First-principles data

Calculations on HfSnSe2Te2 (Pm) with HSE06+D3(BJ) yield a formation enthalpy of -0.72 eV atom⁻¹. Calculations on Cd2Zn3S4Se (R3m) with DFT (r2SCAN) (remark: without LO-TO splitting) yield a maximum zone-center phonon frequency (no LO-TO splitting) of 337 1/cm.